Relaxed structures from a DFT study of a neutral Te atom on Sb's site in clean InSb(110)

They can include metastable forms and reference structures, such as a clean host or a free molecule. Learned potentials proposed many of the starting structures, and made any amorphous part.

A slab (H12In54Sb53Te, net moment 1 μB), relaxed in r2SCAN+rVV10 with the first 24 atoms held:
120
Lattice="13.8336 0 0 0 13.0424 0 0 0 32.5" pbc="T T F"
H 0 1.01 6
H 4.611 1.01 6
H 9.222 1.01 6
H 2.306 3.898 6.024
H 6.917 3.898 6.024
H 11.528 3.898 6.024
H 0 7.532 6
H 4.611 7.532 6
H 9.222 7.532 6
H 2.306 10.419 6.024
H 6.917 10.419 6.024
H 11.528 10.419 6.024
In 0 0 7.429
In 4.611 0 7.429
In 9.222 0 7.429
Sb 2.306 4.891 7.429
Sb 6.917 4.891 7.429
Sb 11.528 4.891 7.429
In 0 6.521 7.429
In 4.611 6.521 7.429
In 9.222 6.521 7.429
Sb 2.306 11.412 7.429
Sb 6.917 11.412 7.429
Sb 11.528 11.412 7.429
In 2.306 3.149 9.666
In 6.917 3.151 9.668
In 11.528 3.151 9.668
In 2.306 9.673 9.668
In 6.918 9.673 9.667
In 11.527 9.672 9.667
Sb -0.001 1.521 9.771
Sb 4.612 1.521 9.772
Sb 9.223 1.522 9.77
Sb 0 8.043 9.77
Sb 4.611 8.044 9.769
Sb 9.222 8.042 9.772
Sb 2.306 4.768 11.992
Sb 6.916 4.767 11.998
Sb 11.528 4.769 11.997
Sb 2.306 11.29 11.998
Sb 6.918 11.289 11.997
Sb 11.527 11.288 11.997
In 0 6.396 12.053
In 4.612 6.397 12.051
In 9.222 6.396 12.057
In -0.001 12.916 12.055
In 4.612 12.917 12.056
In 9.223 12.918 12.054
Sb -0.001 1.517 14.34
Sb 4.612 1.516 14.344
Sb 9.223 1.519 14.339
In 2.306 3.145 14.308
In 6.916 3.148 14.319
In 11.528 3.149 14.317
Sb 0.001 8.038 14.338
Sb 4.612 8.037 14.337
Sb 9.221 8.035 14.346
In 2.307 9.668 14.316
In 6.917 9.668 14.315
In 11.527 9.666 14.315
Sb 2.307 4.767 16.625
Sb 6.915 4.765 16.642
Sb 11.529 4.768 16.639
In 0.001 6.398 16.63
In 4.612 6.4 16.631
In 9.22 6.396 16.641
Sb 2.305 11.29 16.636
Sb 6.919 11.289 16.634
Sb 11.527 11.288 16.634
In 4.612 12.917 16.637
In 9.223 12.921 16.63
In 13.832 12.918 16.631
Sb 4.613 1.516 18.932
Sb 9.226 1.514 18.926
Sb 13.831 1.51 18.929
In 2.303 3.141 18.941
Sb 0.001 8.048 18.916
Sb 4.612 8.04 18.921
Sb 9.218 8.039 18.933
In 6.92 3.144 18.966
In 11.529 3.148 18.962
In 2.314 9.676 18.963
In 6.913 9.675 18.96
In 11.521 9.67 18.956
Sb 2.31 4.788 21.239
In 4.629 6.418 21.225
In 9.222 6.41 21.231
In 13.819 6.402 21.196
In 4.62 12.926 21.227
In 9.223 12.925 21.221
In 13.826 12.902 21.214
Sb 6.919 4.765 21.284
Sb 11.521 4.755 21.292
Sb 2.312 11.281 21.293
Sb 6.923 11.276 21.289
Sb 11.518 11.264 21.291
Sb 4.646 1.548 23.538
Sb 13.811 1.519 23.517
Sb 9.174 1.552 23.514
In 2.307 3.118 23.521
Sb 9.206 8.041 23.55
Sb 0.034 8.103 23.475
Sb 4.626 7.989 23.559
In 11.501 3.156 23.657
In 6.899 3.28 23.71
In 2.393 9.702 23.67
In 6.879 9.687 23.659
In 11.514 9.689 23.674
In 13.689 5.959 25.233
In 0.008 12.413 25.315
In 4.618 12.435 25.332
In 9.218 12.44 25.301
In 9.193 5.894 25.363
Te 2.276 4.664 25.908
In 4.751 6.383 25.935
Sb 6.931 4.506 26.244
Sb 11.516 4.507 26.174
Sb 2.316 11.059 26.168
Sb 6.923 11.059 26.154
Sb 11.522 11.07 26.158

A slab (H12In54Sb53Te, net moment 1 μB), relaxed in r2SCAN+rVV10 with the first 24 atoms held:
120
Lattice="13.8336 0 0 0 13.0424 0 0 0 32.5" pbc="T T F"
H 0 1.01 6
H 4.611 1.01 6
H 9.222 1.01 6
H 2.306 3.898 6.024
H 6.917 3.898 6.024
H 11.528 3.898 6.024
H 0 7.532 6
H 4.611 7.532 6
H 9.222 7.532 6
H 2.306 10.419 6.024
H 6.917 10.419 6.024
H 11.528 10.419 6.024
In 0 0 7.429
In 4.611 0 7.429
In 9.222 0 7.429
Sb 2.306 4.891 7.429
Sb 6.917 4.891 7.429
Sb 11.528 4.891 7.429
In 0 6.521 7.429
In 4.611 6.521 7.429
In 9.222 6.521 7.429
Sb 2.306 11.412 7.429
Sb 6.917 11.412 7.429
Sb 11.528 11.412 7.429
In 2.305 3.152 9.669
In 6.917 3.152 9.668
In 11.528 3.152 9.668
In 2.305 9.672 9.666
In 6.917 9.672 9.666
In 11.528 9.673 9.668
Sb 0 1.522 9.771
Sb 4.611 1.522 9.771
Sb 9.223 1.522 9.771
Sb 0 8.042 9.771
Sb 4.611 8.043 9.769
Sb 9.223 8.042 9.771
Sb 2.305 4.768 11.999
Sb 6.917 4.768 11.999
Sb 11.528 4.769 11.998
Sb 2.305 11.29 11.994
Sb 6.917 11.29 11.994
Sb 11.528 11.289 11.997
In 0 6.397 12.056
In 4.611 6.395 12.05
In 9.222 6.397 12.056
In -0.001 12.918 12.055
In 4.611 12.918 12.055
In 9.223 12.918 12.055
Sb -0.001 1.518 14.342
Sb 4.611 1.517 14.342
Sb 9.223 1.518 14.341
In 2.304 3.147 14.319
In 6.917 3.147 14.318
In 11.528 3.148 14.317
Sb 4.611 8.038 14.333
Sb 9.224 8.038 14.343
Sb 13.832 8.038 14.343
In 2.304 9.667 14.309
In 6.917 9.668 14.309
In 11.528 9.671 14.318
Sb 2.303 4.764 16.642
Sb 6.919 4.764 16.641
Sb 11.528 4.761 16.642
In 4.611 6.391 16.619
In 9.225 6.395 16.633
In 13.831 6.395 16.634
Sb 2.304 11.294 16.625
Sb 6.918 11.294 16.625
Sb 11.528 11.293 16.637
In 4.611 12.922 16.636
In 9.223 12.925 16.637
In 13.832 12.925 16.637
Sb 0 1.514 18.937
Sb 4.611 1.529 18.925
Sb 9.222 1.514 18.937
Sb 9.229 8.034 18.927
Sb 13.826 8.034 18.927
Sb 4.611 8.055 18.897
In 2.293 9.667 18.938
In 6.928 9.667 18.938
In 11.528 3.149 18.974
In 2.301 3.155 18.975
In 6.922 3.155 18.974
In 11.528 9.676 18.961
In 4.611 6.339 21.117
In 9.239 6.401 21.22
In 13.817 6.401 21.22
Sb 2.314 11.294 21.249
Sb 6.908 11.295 21.248
In 9.231 12.928 21.238
In 13.824 12.928 21.238
In 4.611 12.956 21.228
Sb 11.528 4.737 21.311
Sb 2.287 4.754 21.312
Sb 6.935 4.754 21.311
Sb 11.528 11.27 21.294
Sb 0.032 1.554 23.528
Sb 4.611 1.568 23.53
Sb 9.19 1.554 23.528
Sb -0.001 8.029 23.537
Te 4.612 8.004 23.476
Sb 9.223 8.029 23.537
In 2.271 9.729 23.614
In 6.952 9.73 23.613
In 2.329 3.245 23.744
In 6.893 3.245 23.743
In 11.528 3.153 23.699
In 11.528 9.695 23.676
In 0.001 12.426 25.297
In 4.61 12.436 25.291
In 9.221 12.426 25.297
In 0.015 5.89 25.373
In 9.205 5.89 25.372
In 4.608 6.312 25.977
Sb 2.322 11.03 26.125
Sb 6.9 11.03 26.125
Sb 11.527 4.54 26.175
Sb 2.315 4.57 26.219
Sb 6.903 4.572 26.218
Sb 11.528 11.071 26.165

A slab (H12In54Sb53Te, net moment 0.9 μB), relaxed in r2SCAN+rVV10 with the first 24 atoms held:
120
Lattice="13.8336 0 0 0 13.0424 0 0 0 32.5" pbc="T T F"
H 0 1.01 6
H 4.611 1.01 6
H 9.222 1.01 6
H 2.306 3.898 6.024
H 6.917 3.898 6.024
H 11.528 3.898 6.024
H 0 7.532 6
H 4.611 7.532 6
H 9.222 7.532 6
H 2.306 10.419 6.024
H 6.917 10.419 6.024
H 11.528 10.419 6.024
In 0 0 7.429
In 4.611 0 7.429
In 9.222 0 7.429
Sb 2.306 4.891 7.429
Sb 6.917 4.891 7.429
Sb 11.528 4.891 7.429
In 0 6.521 7.429
In 4.611 6.521 7.429
In 9.222 6.521 7.429
Sb 2.306 11.412 7.429
Sb 6.917 11.412 7.429
Sb 11.528 11.412 7.429
In 2.306 3.151 9.67
In 6.917 3.152 9.669
In 11.528 3.152 9.669
In 2.306 9.673 9.669
In 6.917 9.673 9.669
In 11.528 9.673 9.669
Sb 0 1.521 9.772
Sb 4.611 1.521 9.772
Sb 9.222 1.522 9.77
Sb 0 8.042 9.771
Sb 4.611 8.043 9.77
Sb 9.222 8.043 9.771
Sb 2.306 4.765 12.004
Sb 6.917 4.767 12.002
Sb 11.527 4.768 12.001
Sb 2.305 11.288 12.002
Sb 6.917 11.288 12.001
Sb 11.528 11.287 12.002
In 0 6.396 12.054
In 4.611 6.396 12.053
In 9.222 6.399 12.056
In -0.001 12.917 12.056
In 4.611 12.917 12.057
In 9.223 12.918 12.054
Sb 4.613 1.513 14.348
Sb 9.223 1.508 14.348
Sb 13.831 1.514 14.348
In 2.305 3.14 14.322
In 6.921 3.143 14.318
In 11.524 3.145 14.318
Sb 0 8.039 14.342
Sb 4.611 8.039 14.339
Sb 9.222 8.038 14.345
In 2.306 9.671 14.324
In 6.917 9.672 14.324
In 11.528 9.672 14.325
Sb 2.306 4.784 16.639
Sb 6.923 4.758 16.646
Sb 11.521 4.761 16.646
In 4.628 6.398 16.628
In 9.221 6.404 16.64
In 13.818 6.397 16.63
In 4.612 12.921 16.644
In 9.223 12.915 16.646
In 13.831 12.923 16.643
Sb 2.304 11.291 16.65
Sb 6.915 11.282 16.656
Sb 11.53 11.28 16.657
In 2.305 3.09 18.896
Sb 0.011 8.037 18.925
Sb 4.602 8.038 18.921
Sb 9.221 8.029 18.943
Sb 4.633 1.505 18.96
Sb 9.223 1.501 18.952
Sb 13.811 1.505 18.96
In 6.932 3.152 18.977
In 11.512 3.154 18.975
In 2.307 9.685 18.98
In 6.919 9.67 18.985
In 11.524 9.667 18.986
In 9.222 6.412 21.249
In 4.701 6.464 21.25
In 4.613 12.905 21.25
Te 2.306 4.742 21.322
Sb 6.932 4.728 21.33
Sb 11.51 4.727 21.33
In 13.743 6.459 21.25
Sb 2.306 11.266 21.323
Sb 6.922 11.266 21.32
Sb 11.521 11.264 21.32
In 9.223 12.926 21.261
In 13.83 12.903 21.25
Sb 4.644 1.531 23.547
Sb 13.801 1.526 23.548
Sb 9.22 1.523 23.577
Sb 0.009 8.047 23.587
Sb 4.601 8.046 23.591
Sb 9.221 8.045 23.562
In 6.936 3.209 23.745
In 11.507 3.2 23.743
In 2.307 9.715 23.717
In 6.917 9.701 23.705
In 11.525 9.701 23.706
In 2.305 3.094 23.817
In 4.637 5.937 25.442
In 9.22 5.944 25.421
In 13.808 5.918 25.412
In 4.615 12.435 25.376
In 9.221 12.432 25.407
In 13.827 12.434 25.382
Sb 6.93 4.535 26.246
Sb 11.514 4.536 26.241
Sb 2.305 4.566 26.215
Sb 6.91 11.041 26.209
Sb 11.531 11.038 26.21
Sb 2.306 11.067 26.212

A slab (H12In54Sb53Te, net moment 1 μB), relaxed in r2SCAN+rVV10 with the first 24 atoms held:
120
Lattice="13.8336 0 0 0 13.0424 0 0 0 32.5" pbc="T T F"
H 0 1.01 6
H 4.611 1.01 6
H 9.222 1.01 6
H 2.306 3.898 6.024
H 6.917 3.898 6.024
H 11.528 3.898 6.024
H 0 7.532 6
H 4.611 7.532 6
H 9.222 7.532 6
H 2.306 10.419 6.024
H 6.917 10.419 6.024
H 11.528 10.419 6.024
In 0 0 7.429
In 4.611 0 7.429
In 9.222 0 7.429
Sb 2.306 4.891 7.429
Sb 6.917 4.891 7.429
Sb 11.528 4.891 7.429
In 0 6.521 7.429
In 4.611 6.521 7.429
In 9.222 6.521 7.429
Sb 2.306 11.412 7.429
Sb 6.917 11.412 7.429
Sb 11.528 11.412 7.429
In 2.305 3.151 9.669
In 6.917 3.151 9.669
In 11.528 3.151 9.668
In 2.304 9.673 9.668
In 6.918 9.673 9.667
In 11.528 9.674 9.669
Sb 0 1.521 9.771
Sb 4.611 1.52 9.773
Sb 9.222 1.521 9.771
Sb -0.001 8.042 9.771
Sb 4.611 8.045 9.768
Sb 9.223 8.042 9.771
Sb 2.305 4.764 12.003
Sb 6.917 4.764 12.003
Sb 11.528 4.763 12.001
In 4.611 6.392 12.046
Sb 2.303 11.292 11.997
Sb 6.919 11.292 11.996
Sb 11.528 11.29 12
In -0.001 6.392 12.052
In 9.223 6.392 12.052
In 4.611 12.918 12.059
In 9.225 12.923 12.06
In 13.831 12.923 12.059
Sb 4.611 1.515 14.348
In 2.306 3.148 14.328
In 6.916 3.148 14.328
In 11.528 3.148 14.326
Sb 9.229 8.03 14.341
Sb 13.826 8.029 14.341
Sb 4.611 8.055 14.322
In 2.289 9.665 14.31
In 6.932 9.665 14.309
In 11.528 9.673 14.322
Sb 0 1.515 14.351
Sb 9.222 1.515 14.351
In 4.611 6.347 16.551
In 9.23 6.395 16.635
In 13.826 6.395 16.635
Sb 2.308 11.295 16.624
Sb 6.913 11.295 16.623
Sb 2.291 4.752 16.668
Sb 6.931 4.752 16.669
Sb 11.528 4.753 16.657
Sb 11.527 11.277 16.651
In 4.611 12.933 16.651
In 9.231 12.924 16.651
In 13.824 12.924 16.652
Sb 9.227 8.006 18.945
Sb 13.829 8.006 18.945
Te 4.611 8.053 18.906
Sb 4.611 1.51 18.951
Sb 9.227 1.499 18.955
Sb 13.829 1.5 18.955
In 2.3 3.133 19.004
In 6.922 3.132 19.004
In 11.527 3.143 18.997
In 2.218 9.74 18.975
In 7.005 9.74 18.974
In 11.528 9.664 18.981
Sb 2.294 4.748 21.32
Sb 6.926 4.747 21.32
Sb 11.527 4.741 21.325
In 4.611 6.365 21.337
In 9.229 6.392 21.264
In 13.826 6.393 21.264
Sb 11.528 11.244 21.316
Sb 2.319 11.267 21.336
Sb 6.903 11.266 21.335
In 4.611 12.936 21.258
In 9.23 12.9 21.253
In 13.825 12.902 21.252
Sb 0.021 1.527 23.538
Sb 9.201 1.528 23.538
Sb 4.611 1.564 23.548
Sb 0.002 8.029 23.568
Sb 4.61 8.02 23.605
Sb 9.22 8.029 23.568
In 11.528 3.146 23.705
In 2.313 3.226 23.741
In 6.91 3.226 23.742
In 2.314 9.668 23.714
In 6.908 9.667 23.714
In 11.528 9.673 23.709
In 4.609 12.432 25.325
In 9.227 12.413 25.329
In 13.824 12.413 25.33
In 0.009 5.876 25.381
In 9.211 5.879 25.383
In 4.609 6.069 25.643
Sb 2.311 4.536 26.238
Sb 6.91 4.537 26.239
Sb 11.527 4.513 26.191
Sb 11.526 11.042 26.196
Sb 2.307 11.062 26.184
Sb 6.911 11.062 26.183

A slab (H12In54Sb53Te, net moment 1 μB), relaxed in r2SCAN+rVV10 with the first 24 atoms held:
120
Lattice="13.8336 0 0 0 13.0424 0 0 0 32.5" pbc="T T F"
H 0 1.01 6
H 4.611 1.01 6
H 9.222 1.01 6
H 2.306 3.898 6.024
H 6.917 3.898 6.024
H 11.528 3.898 6.024
H 0 7.532 6
H 4.611 7.532 6
H 9.222 7.532 6
H 2.306 10.419 6.024
H 6.917 10.419 6.024
H 11.528 10.419 6.024
In 0 0 7.429
In 4.611 0 7.429
In 9.222 0 7.429
Sb 2.306 4.891 7.429
Sb 6.917 4.891 7.429
Sb 11.528 4.891 7.429
In 0 6.521 7.429
In 4.611 6.521 7.429
In 9.222 6.521 7.429
Sb 2.306 11.412 7.429
Sb 6.917 11.412 7.429
Sb 11.528 11.412 7.429
In 2.306 3.151 9.669
In 6.917 3.151 9.669
In 11.528 3.151 9.668
In 2.304 9.673 9.667
In 6.918 9.673 9.667
In 11.528 9.675 9.67
Sb 0 1.522 9.77
Sb 4.611 1.521 9.772
Sb 9.222 1.522 9.77
Sb -0.001 8.042 9.771
Sb 4.611 8.045 9.768
Sb 9.223 8.042 9.771
Sb 2.305 4.765 12.002
Sb 6.917 4.765 12.002
Sb 11.528 4.763 12
In 4.611 6.392 12.046
Sb 2.303 11.293 11.995
Sb 6.919 11.293 11.995
Sb 11.528 11.292 11.999
In -0.001 6.393 12.052
In 9.224 6.393 12.052
In 4.611 12.919 12.058
In 9.224 12.924 12.058
In 13.832 12.924 12.058
Sb 0.001 1.516 14.349
Sb 4.611 1.516 14.347
Sb 9.222 1.516 14.349
In 2.306 3.15 14.327
In 6.916 3.15 14.327
In 11.528 3.148 14.325
Sb 9.23 8.031 14.34
Sb 13.826 8.031 14.34
Sb 4.611 8.056 14.321
In 2.289 9.666 14.308
In 6.933 9.666 14.308
In 11.528 9.675 14.32
In 4.611 6.347 16.549
In 9.231 6.396 16.634
In 13.825 6.396 16.635
Sb 2.309 11.295 16.621
Sb 6.912 11.295 16.622
Sb 11.528 11.279 16.647
In 9.231 12.924 16.649
In 13.825 12.924 16.649
Sb 2.291 4.754 16.666
Sb 6.932 4.754 16.665
Sb 11.528 4.754 16.654
In 4.611 12.933 16.65
Sb 4.611 1.513 18.948
Sb 9.226 1.503 18.948
Sb 13.829 1.503 18.948
Sb 9.227 8.007 18.944
Sb 13.828 8.007 18.944
Te 4.611 8.051 18.904
In 2.301 3.135 19.002
In 6.921 3.135 19.002
In 11.528 3.146 18.995
In 2.219 9.738 18.973
In 7.003 9.738 18.973
In 11.528 9.663 18.977
In 9.23 12.898 21.242
In 13.826 12.899 21.242
Sb 11.528 4.741 21.321
Sb 2.296 4.752 21.313
Sb 6.926 4.752 21.313
In 4.611 6.368 21.347
In 9.23 6.395 21.265
In 13.826 6.395 21.265
Sb 11.528 11.243 21.31
Sb 2.32 11.268 21.33
Sb 6.902 11.267 21.33
In 4.611 12.938 21.255
Sb 0.027 1.53 23.521
Sb 9.197 1.53 23.521
Sb 4.611 1.569 23.541
Sb 0.006 8.033 23.568
Sb 4.611 8.01 23.612
Sb 9.216 8.033 23.568
In 11.528 3.135 23.699
In 2.316 3.233 23.743
In 6.907 3.232 23.743
In 2.324 9.665 23.708
In 6.898 9.664 23.709
In 11.528 9.67 23.705
In 4.61 12.44 25.319
In 9.228 12.42 25.314
In 13.827 12.419 25.314
In 0.016 5.871 25.376
In 9.203 5.87 25.376
In 4.609 6.159 25.767
Sb 2.318 4.541 26.235
Sb 6.901 4.541 26.234
Sb 11.527 4.514 26.177
Sb 2.307 11.07 26.173
Sb 6.914 11.071 26.173
Sb 11.527 11.054 26.183

A slab (H12In54Sb53Te, net moment 0.1 μB), relaxed in r2SCAN+rVV10 with the first 24 atoms held:
120
Lattice="13.8336 0 0 0 13.0424 0 0 0 32.5" pbc="T T F"
H 0 1.01 6
H 4.611 1.01 6
H 9.222 1.01 6
H 2.306 3.898 6.024
H 6.917 3.898 6.024
H 11.528 3.898 6.024
H 0 7.532 6
H 4.611 7.532 6
H 9.222 7.532 6
H 2.306 10.419 6.024
H 6.917 10.419 6.024
H 11.528 10.419 6.024
In 0 0 7.429
In 4.611 0 7.429
In 9.222 0 7.429
Sb 2.306 4.891 7.429
Sb 6.917 4.891 7.429
Sb 11.528 4.891 7.429
In 0 6.521 7.429
In 4.611 6.521 7.429
In 9.222 6.521 7.429
Sb 2.306 11.412 7.429
Sb 6.917 11.412 7.429
Sb 11.528 11.412 7.429
In 2.303 3.15 9.671
In 6.919 3.15 9.671
In 11.528 3.15 9.671
In 2.289 9.672 9.667
In 6.933 9.672 9.667
In 11.528 9.679 9.673
Sb 0 1.514 9.777
Sb 4.611 1.521 9.773
Sb 9.223 1.514 9.777
Sb 9.229 8.036 9.773
Sb 13.827 8.036 9.773
Sb 4.611 8.061 9.766
Sb 2.283 4.749 12.023
Sb 6.939 4.749 12.023
Sb 11.528 4.752 12.013
In 4.611 6.333 11.981
Sb 2.312 11.292 11.994
Sb 6.911 11.292 11.994
Sb 11.528 11.275 12.014
In 9.235 6.397 12.06
In 13.821 6.397 12.06
In 4.611 12.932 12.068
In 9.23 12.92 12.071
In 13.825 12.919 12.071
In 2.301 3.126 14.348
In 6.921 3.126 14.348
In 2.216 9.732 14.346
In 7.006 9.732 14.345
In 11.528 9.673 14.349
Sb 4.611 1.503 14.366
Sb 9.229 1.501 14.367
Sb 13.826 1.5 14.367
In 11.528 3.147 14.35
Te 4.611 8.026 14.353
Sb 9.234 8.005 14.368
Sb 13.822 8.005 14.368
Sb 2.284 4.741 16.669
Sb 6.938 4.741 16.669
Sb 11.528 4.752 16.679
In 9.231 6.395 16.69
In 13.825 6.395 16.69
Sb 2.313 11.28 16.699
Sb 6.909 11.28 16.698
Sb 11.528 11.269 16.68
In 4.611 12.926 16.675
In 9.228 12.913 16.674
In 13.828 12.913 16.674
In 4.611 6.328 16.756
Sb 4.611 1.508 18.972
Sb 9.223 1.5 18.972
Sb 13.832 1.5 18.972
In 2.302 3.138 19.021
In 6.92 3.139 19.022
In 11.528 3.139 19.019
Sb 4.611 8.042 18.982
Sb 9.226 8.022 18.983
Sb 13.83 8.023 18.983
In 2.294 9.66 19.033
In 6.929 9.66 19.033
In 11.528 9.664 19.021
Sb 2.306 4.743 21.346
Sb 6.916 4.743 21.347
Sb 11.528 4.74 21.35
In 4.611 6.39 21.28
In 9.224 6.386 21.282
In 13.832 6.386 21.282
In 4.611 12.914 21.27
In 9.228 12.913 21.277
In 13.828 12.913 21.277
Sb 2.305 11.271 21.352
Sb 6.917 11.271 21.352
Sb 11.528 11.259 21.352
Sb 0.002 1.526 23.579
Sb 4.61 1.527 23.571
Sb 9.221 1.526 23.579
Sb 0.002 8.045 23.58
Sb 9.221 8.045 23.58
Sb 4.611 8.052 23.581
In 2.306 3.178 23.738
In 6.915 3.176 23.738
In 11.528 3.171 23.741
In 2.304 9.698 23.741
In 6.918 9.698 23.741
In 11.528 9.692 23.742
In 0.006 5.905 25.394
In 4.612 5.922 25.407
In 9.218 5.904 25.394
In 4.611 12.43 25.387
In 9.223 12.435 25.399
In 13.831 12.435 25.399
Sb 2.311 4.531 26.231
Sb 6.913 4.53 26.231
Sb 11.529 4.537 26.229
Sb 2.305 11.06 26.232
Sb 6.916 11.059 26.232
Sb 11.527 11.054 26.232

A slab (H12In54Sb53Te, net moment 1 μB), relaxed in r2SCAN+rVV10 with the first 24 atoms held:
120
Lattice="13.8336 0 0 0 13.0424 0 0 0 32.5" pbc="T T F"
H 0 1.01 6
H 4.611 1.01 6
H 9.222 1.01 6
H 2.306 3.898 6.024
H 6.917 3.898 6.024
H 11.528 3.898 6.024
H 0 7.532 6
H 4.611 7.532 6
H 9.222 7.532 6
H 2.306 10.419 6.024
H 6.917 10.419 6.024
H 11.528 10.419 6.024
In 0 0 7.429
In 4.611 0 7.429
In 9.222 0 7.429
Sb 2.306 4.891 7.429
Sb 6.917 4.891 7.429
Sb 11.528 4.891 7.429
In 0 6.521 7.429
In 4.611 6.521 7.429
In 9.222 6.521 7.429
Sb 2.306 11.412 7.429
Sb 6.917 11.412 7.429
Sb 11.528 11.412 7.429
In 2.305 3.151 9.669
In 6.918 3.151 9.668
In 11.527 3.152 9.668
In 2.305 9.672 9.667
In 6.917 9.672 9.667
In 11.528 9.672 9.667
Sb -0.001 1.522 9.771
Sb 4.611 1.522 9.772
Sb 9.223 1.521 9.77
Sb 0 8.041 9.772
Sb 4.611 8.043 9.768
Sb 9.222 8.043 9.771
Sb 2.306 4.767 12.001
Sb 6.918 4.767 11.998
Sb 11.525 4.77 11.998
In 4.613 6.395 12.048
Sb 2.305 11.288 11.996
Sb 6.918 11.29 11.996
Sb 11.529 11.287 11.997
In 0 6.396 12.056
In 9.221 6.402 12.059
In 0 12.916 12.053
In 4.611 12.917 12.055
In 9.224 12.917 12.053
Sb 4.613 1.514 14.343
Sb 9.224 1.509 14.342
Sb 13.83 1.517 14.339
In 2.305 3.14 14.317
In 6.921 3.143 14.315
In 11.524 3.146 14.314
Sb 0 8.039 14.343
Sb 4.612 8.04 14.329
Sb 9.221 8.043 14.346
In 2.306 9.67 14.317
In 6.915 9.675 14.319
In 11.529 9.672 14.321
Sb 2.308 4.785 16.628
Sb 6.924 4.758 16.637
Sb 11.519 4.764 16.636
In 4.63 6.399 16.617
In 9.218 6.404 16.64
In 13.819 6.394 16.631
Sb 2.303 11.293 16.637
Sb 6.914 11.288 16.644
Sb 11.532 11.285 16.646
In 0 12.926 16.635
In 4.609 12.923 16.64
In 9.224 12.915 16.639
Sb 4.632 1.516 18.947
Sb 9.225 1.501 18.938
Sb 13.812 1.509 18.946
In 2.303 3.097 18.891
Sb 0.015 8.037 18.92
Sb 4.602 8.037 18.903
Sb 9.216 8.03 18.938
In 6.936 3.156 18.974
In 11.513 3.156 18.966
In 2.314 9.685 18.967
In 6.912 9.67 18.971
In 11.524 9.658 18.969
In 9.219 6.408 21.245
In 13.739 6.46 21.245
In 4.614 12.913 21.236
In 9.226 12.907 21.236
In 13.826 12.891 21.228
Sb 6.922 4.738 21.312
Sb 11.513 4.726 21.316
Te 2.31 4.765 21.29
In 4.706 6.489 21.254
Sb 11.524 11.247 21.298
Sb 2.31 11.27 21.299
Sb 6.915 11.265 21.3
Sb 0.003 1.544 23.493
Sb 9.19 1.538 23.517
Sb 4.639 1.566 23.511
Sb 0.033 8.04 23.576
Sb 4.598 7.962 23.632
Sb 9.202 8.039 23.556
In 11.51 3.151 23.715
In 2.362 9.682 23.673
In 6.862 9.66 23.668
In 11.527 9.659 23.679
In 2.323 3.154 23.829
In 6.914 3.255 23.761
In 0.006 12.432 25.29
In 4.614 12.445 25.305
In 9.22 12.413 25.293
In 0.009 5.864 25.369
In 9.19 5.887 25.374
In 4.634 6.259 25.938
Sb 6.909 11.059 26.145
Sb 11.537 11.064 26.148
Sb 11.516 4.535 26.186
Sb 2.323 4.569 26.231
Sb 2.31 11.076 26.151
Sb 6.912 4.541 26.255

A slab (H12In54Sb53Te), relaxed in r2SCAN+rVV10 with the first 24 atoms held:
120
Lattice="13.8336 0 0 0 13.0424 0 0 0 32.5" pbc="T T F"
H 0 1.01 6
H 4.611 1.01 6
H 9.222 1.01 6
H 2.306 3.898 6.024
H 6.917 3.898 6.024
H 11.528 3.898 6.024
H 0 7.532 6
H 4.611 7.532 6
H 9.222 7.532 6
H 2.306 10.419 6.024
H 6.917 10.419 6.024
H 11.528 10.419 6.024
In 0 0 7.429
In 4.611 0 7.429
In 9.222 0 7.429
Sb 2.306 4.891 7.429
Sb 6.917 4.891 7.429
Sb 11.528 4.891 7.429
In 0 6.521 7.429
In 4.611 6.521 7.429
In 9.222 6.521 7.429
Sb 2.306 11.412 7.429
Sb 6.917 11.412 7.429
Sb 11.528 11.412 7.429
In 2.304 3.15 9.671
In 6.919 3.15 9.671
In 11.528 3.15 9.671
In 2.29 9.672 9.667
In 6.933 9.672 9.667
In 11.528 9.679 9.673
Sb 0 1.514 9.777
Sb 4.611 1.52 9.773
Sb 9.223 1.514 9.777
Sb 9.229 8.037 9.773
Sb 13.827 8.037 9.773
Sb 4.611 8.06 9.767
Sb 2.283 4.749 12.024
Sb 6.94 4.749 12.024
Sb 11.528 4.752 12.013
In 4.611 6.331 11.982
Sb 2.312 11.292 11.995
Sb 6.91 11.292 11.995
Sb 11.528 11.276 12.014
In 9.235 6.398 12.059
In 13.821 6.398 12.059
In 4.611 12.933 12.068
In 9.23 12.919 12.071
In 13.826 12.919 12.071
In 2.301 3.127 14.35
In 6.922 3.127 14.35
In 2.217 9.732 14.346
In 7.006 9.732 14.346
In 11.528 9.672 14.35
Sb 4.611 1.505 14.366
Sb 9.229 1.501 14.367
Sb 13.827 1.501 14.367
In 11.528 3.147 14.351
Te 4.611 8.023 14.356
Sb 9.234 8.005 14.368
Sb 13.822 8.005 14.368
Sb 2.283 4.742 16.67
Sb 6.939 4.742 16.67
Sb 11.528 4.752 16.68
In 9.231 6.396 16.691
In 13.824 6.396 16.69
Sb 2.314 11.28 16.699
Sb 6.908 11.28 16.699
Sb 11.528 11.27 16.68
In 4.611 12.928 16.675
In 9.227 12.913 16.674
In 13.829 12.913 16.673
In 4.611 6.328 16.759
Sb -0.001 1.5 18.972
Sb 4.611 1.509 18.972
Sb 9.223 1.5 18.972
In 2.302 3.138 19.023
In 6.92 3.138 19.023
In 11.528 3.139 19.019
Sb 4.611 8.044 18.982
Sb 9.227 8.024 18.983
Sb 13.829 8.024 18.982
In 2.293 9.661 19.034
In 6.93 9.661 19.034
In 11.528 9.666 19.022
Sb 2.306 4.745 21.346
Sb 6.916 4.745 21.346
Sb 11.528 4.741 21.349
In 4.611 6.391 21.28
In 9.224 6.387 21.282
In 13.832 6.387 21.281
In 4.611 12.914 21.271
In 9.227 12.913 21.277
In 13.828 12.913 21.277
Sb 2.305 11.271 21.353
Sb 6.917 11.271 21.353
Sb 11.528 11.26 21.351
Sb 0.002 1.527 23.578
Sb 4.611 1.528 23.571
Sb 9.221 1.528 23.577
Sb 0.002 8.047 23.579
Sb 4.612 8.044 23.586
Sb 9.221 8.047 23.579
In 2.308 3.178 23.738
In 6.915 3.178 23.738
In 11.529 3.174 23.741
In 2.308 9.696 23.742
In 6.915 9.696 23.742
In 11.528 9.693 23.741
In 0.005 5.909 25.395
In 4.611 5.921 25.421
In 9.218 5.909 25.396
In 4.611 12.433 25.39
In 9.225 12.438 25.398
In 13.831 12.436 25.399
Sb 2.307 4.529 26.233
Sb 6.916 4.529 26.233
Sb 11.529 4.54 26.23
Sb 2.305 11.061 26.23
Sb 6.918 11.062 26.23
Sb 11.528 11.055 26.231
